Simulation summary

| crystal | symmetry | system | method | remark | result |
|---|---|---|---|---|---|
| Ag₂Sr | Imma | (110)-oriented surface, 6.2 Å film | PBE | - | work function 3.3 eV |
| Al₄CoRu | R3̄m | neutral missing aluminum atom (VAl) (10-fold site), 24-atom cell, from the pure elements | PBEsol | - | E_form 2.6 eV |
| TaNb5O15 | P1 | - | PBE | - | harmonic average of the effective mass of holes over crystal directions 1.982 mₑ |
| ordered Ta₀.₇₅Nb₀.₂₅C | Cmmm | - | r2SCAN | - | electronic density of states near the Fermi level (within about 0.4 eV) 0.305 states/eV per atom |
| OsSr₂H₆ | Fm3̄m | - | PBEsol | - | enthalpy of formation -0.6 eV/atom |
| ordered Sc₀.₂₅In₀.₂₅Al₀.₅N | P3m1 | - | r2SCAN+D3(BJ) | - | volume per atom 13 Å³/atom |
| ZnSn3O4 | - | sheet | PBEsol | doubtful | VBM depth below vacuum 5.4 eV |
| CuLiS₂ | Pnnm | (100)-oriented surface, 8.8 Å film | PBEsol | - | VBM depth below vacuum 5.8 eV |